DFT results

HSE06+rVV10 on r²SCAN+rVV10 geometries run on one Fe atom on free-standing monolayer 1H-WSe2 with one W vacancy, where it lands from above, in a periodic sheet of 80 atoms finished: energy of the highest occupied state referenced to the atom-side vacuum level = -5.17 eV, E_LUMO vs. vacuum level on the side with the atom = -4.55 eV
r²SCAN+rVV10 run on one Mo atom on free-standing pristine monolayer MoS2 in the 1H phase, under 2% biaxial tension, landing site, 81 atoms in the sheet supercell finished: energy of the highest occupied state referenced to the atom-side vacuum level = -5.04 eV, E_LUMO vs. vacuum level on the side with the atom = -4.35 eV
r²SCAN+rVV10 run on Mg single atom on pristine 1T-phase ZrS2 monolayer, free-standing, landing site, 48 atoms in the sheet supercell (remark: the spin state depends on the k-mesh) finished: energy of the highest occupied state referenced to the atom-side vacuum level = -4.69 eV, E_LUMO vs. vacuum level on the side with the atom = -4.61 eV
HSE06+rVV10 on r²SCAN+rVV10 geometries run on Pt/1H-WSe2 monolayer with one upper-face Se monovacancy (one Pt atom, no substrate), at its adsorption site for approach from above, sheet supercell of 80 atoms finished: energy of the highest occupied state referenced to the atom-side vacuum level = -5.49 eV, E_LUMO vs. vacuum level on the side with the atom = -3.66 eV
HSE06+rVV10 on r²SCAN+rVV10 geometries run on single Ag atom on freestanding monolayer h-BN with a divacancy, landing site, 70 atoms in the sheet supercell finished: energy of the highest occupied state referenced to the atom-side vacuum level = -6.14 eV, E_LUMO vs. vacuum level on the side with the atom = -4.74 eV
HSE06+rVV10 on r²SCAN+rVV10 geometries run on one Nb atom on free-standing monolayer 1H-MoS2 with a vacancy of one Mo and three of its S neighbours (cut from the upper face), where it lands from above, in a periodic sheet of 77 atoms finished: energy of the highest occupied state referenced to the atom-side vacuum level = -6.07 eV, E_LUMO vs. vacuum level on the side with the atom = -5.17 eV
r²SCAN+rVV10 run on free-standing monolayer GaSe with one Se vacancy in the upper face, periodic boundary conditions, 63-atom sheet finished: highest filled level relative to the vacuum (upper face) = -5.81 eV, lowest empty level relative to the vacuum (upper face) = -3.96 eV
HSE06+rVV10 on r²SCAN+rVV10 geometries run on one Cu atom on free-standing monolayer 1H-MoS2 with one S vacancy in the upper face, at 6% biaxial tension, where it lands from above, in a periodic sheet of 80 atoms finished: energy of the highest occupied state referenced to the atom-side vacuum level = -6.00 eV, E_LUMO vs. vacuum level on the side with the atom = -5.22 eV
HSE06+rVV10 on r²SCAN+rVV10 geometries run on single Ta atom on suspended 1H-MoS2 monolayer with three S-column vacancies surrounding a single ring, landing site, 75 atoms in the sheet supercell finished: energy of the highest occupied state referenced to the atom-side vacuum level = -5.79 eV, E_LUMO vs. vacuum level on the side with the atom = -4.86 eV
r²SCAN+rVV10 run on free-standing pristine monolayer 1T-PtS2 finished: ε_HOMO relative to E_vac = -6.82 eV, lowest unoccupied molecular orbital (LUMO) energy with respect to vacuum = -4.58 eV
r²SCAN+rVV10 run on one Na atom on a perfect GaSe monolayer without a substrate, landing site, 64 atoms in the sheet supercell (remark: the spin state depends on the k-mesh) finished: energy of the highest occupied state referenced to the atom-side vacuum level = -2.91 eV, E_LUMO vs. vacuum level on the side with the atom = -2.75 eV
HSE06+rVV10 on r²SCAN+rVV10 geometries run on one Cu atom on free-standing monolayer 1H-MoTe2 with O in place of one Te of the upper face, where it lands from above, in a periodic sheet of 63 atoms finished: energy of the highest occupied state referenced to the atom-side vacuum level = -4.68 eV, E_LUMO vs. vacuum level on the side with the atom = -3.77 eV
r²SCAN+rVV10 run on one chromium atom on an unsupported, defect-free monolayer of 1H-WS2, landing site, 81 atoms in the sheet supercell finished: energy of the highest occupied state referenced to the atom-side vacuum level = -4.24 eV, E_LUMO vs. vacuum level on the side with the atom = -3.93 eV
HSE06+rVV10 on r²SCAN+rVV10 geometries run on one Hf atom on free-standing monolayer 1H-MoS2 with three empty S columns about one ring, where it lands, in a periodic sheet of 75 atoms finished: energy of the highest occupied state referenced to the atom-side vacuum level = -5.68 eV, E_LUMO vs. vacuum level on the side with the atom = -4.78 eV
r²SCAN+rVV10 run on single Hf atom adsorbed on unsupported monolayer h-BN with an O-substituted B vacancy (3 rim sites occupied by O), landing site, 71 atoms in the sheet supercell finished: energy of the highest occupied state referenced to the atom-side vacuum level = -2.80 eV, E_LUMO vs. vacuum level on the side with the atom = -1.83 eV
r²SCAN+rVV10 run on one Bi atom on free-standing monolayer 1T-PtSe2 with two Se vacancies, one in each face and as close as they can be, where it lands, in a periodic sheet of 46 atoms finished: energy of the highest occupied state referenced to the atom-side vacuum level = -5.45 eV, E_LUMO vs. vacuum level on the side with the atom = -5.14 eV
r²SCAN+rVV10 run on individual V atom on a free-standing 1H-WSe2 membrane with a single-atom W vacancy, at its adsorption site for approach from above, sheet supercell of 80 atoms finished: energy of the highest occupied state referenced to the atom-side vacuum level = -4.76 eV, E_LUMO vs. vacuum level on the side with the atom = -4.45 eV
HSE06+rVV10 on r²SCAN+rVV10 geometries run on one Ru atom on free-standing pristine monolayer MoS2 in the 1H phase, under 6% biaxial tension, landing site, 81 atoms in the sheet supercell finished: energy of the highest occupied state referenced to the atom-side vacuum level = -5.52 eV, E_LUMO vs. vacuum level on the side with the atom = -4.97 eV
HSE06+rVV10 on r²SCAN+rVV10 geometries run on one cobalt atom on an unsupported, defect-free monolayer of 1H-MoSe2, landing site, 81 atoms in the sheet supercell finished: energy of the highest occupied state referenced to the atom-side vacuum level = -4.53 eV, E_LUMO vs. vacuum level on the side with the atom = -3.72 eV
r²SCAN+rVV10 run on one Pd atom on free-standing monolayer h-BN with a four-atom hole (one N and its three neighbours) whose 6 rim atoms are replaced by O, where it lands, in a periodic sheet of 68 atoms finished: energy of the highest occupied state referenced to the atom-side vacuum level = -2.53 eV, E_LUMO vs. vacuum level on the side with the atom = -1.22 eV
HSE06+rVV10 on r²SCAN+rVV10 geometries run on one Ir atom on free-standing pristine monolayer WSe2 in the 1H phase, under 2% biaxial tension, landing site, 81 atoms in the sheet supercell finished: energy of the highest occupied state referenced to the atom-side vacuum level = -5.28 eV, E_LUMO vs. vacuum level on the side with the atom = -4.24 eV
HSE06+rVV10 on r²SCAN+rVV10 geometries run on one In atom on free-standing monolayer 1H-MoSe2 with O in place of one Se of the upper face, where it lands from above, in a periodic sheet of 81 atoms (remark: the spin state depends on the k-mesh) finished: energy of the highest occupied state referenced to the atom-side vacuum level = -4.11 eV, E_LUMO vs. vacuum level on the side with the atom = -3.72 eV
HSE06+rVV10 on r²SCAN+rVV10 geometries run on one In atom on free-standing monolayer h-BN with a six-atom hole (one ring) whose 6 rim atoms each carry one H, landing site, 72 atoms in the sheet supercell finished: energy of the highest occupied state referenced to the atom-side vacuum level = -3.47 eV, E_LUMO vs. vacuum level on the side with the atom = -2.03 eV
r²SCAN+rVV10 run on one palladium atom on an unsupported, defect-free monolayer of 1H-MoTe2, landing site, 63 atoms in the sheet supercell finished: energy of the highest occupied state referenced to the atom-side vacuum level = -4.99 eV, E_LUMO vs. vacuum level on the side with the atom = -3.83 eV
HSE06+rVV10 on r²SCAN+rVV10 geometries run on single antimony adatom on an unsupported perfect monolayer of h-BN, landing site, 72 atoms in the sheet supercell finished: energy of the highest occupied state referenced to the atom-side vacuum level = -5.91 eV, E_LUMO vs. vacuum level on the side with the atom = -3.01 eV
HSE06+rVV10 on r²SCAN+rVV10 geometries run on V adatom on free-standing h-BN monolayer containing a four-atom nanopore (one N and its three nearest neighbours) with one H attached to each of its 6 rim atoms, landing site, 74 atoms in the sheet supercell finished: energy of the highest occupied state referenced to the atom-side vacuum level = -3.83 eV, E_LUMO vs. vacuum level on the side with the atom = -1.72 eV
r²SCAN+rVV10 run on Ru/1H-WSe2 monolayer with one upper-face Se monovacancy (one Ru atom, no substrate), at its adsorption site for approach from above, sheet supercell of 80 atoms finished: energy of the highest occupied state referenced to the atom-side vacuum level = -4.77 eV, E_LUMO vs. vacuum level on the side with the atom = -3.85 eV
r²SCAN+rVV10 run on single Pd atom on freestanding 1T-PtSe2 monolayer with one Se vacancy in the top Se layer, at its adsorption site for approach from above, sheet supercell of 47 atoms finished: energy of the highest occupied state referenced to the atom-side vacuum level = -5.87 eV, E_LUMO vs. vacuum level on the side with the atom = -4.26 eV
r²SCAN+rVV10 run on Sb single atom on pristine 1T-phase HfSe2 monolayer, free-standing, landing site, 48 atoms in the sheet supercell finished: energy of the highest occupied state referenced to the atom-side vacuum level = -5.20 eV, E_LUMO vs. vacuum level on the side with the atom = -4.75 eV
HSE06+rVV10 on r²SCAN+rVV10 geometries run on one hafnium atom on an unsupported 1T-SnS2 monolayer with two sulfur vacancies, one on each side, at the closest possible distance, landing site, 46 atoms in the sheet supercell finished: energy of the highest occupied state referenced to the atom-side vacuum level = -6.31 eV, E_LUMO vs. vacuum level on the side with the atom = -4.70 eV
r²SCAN+rVV10 run on free-standing h-BN monolayer with one six-membered ring removed, plus one Zr adatom, landing site, 66 atoms in the sheet supercell finished: energy of the highest occupied state referenced to the atom-side vacuum level = -5.21 eV, E_LUMO vs. vacuum level on the side with the atom = -3.86 eV
HSE06+rVV10 on r²SCAN+rVV10 geometries run on free-standing pristine monolayer 1T-ZrS2 finished: ε_HOMO relative to E_vac = -7.12 eV, lowest unoccupied molecular orbital (LUMO) energy with respect to vacuum = -5.12 eV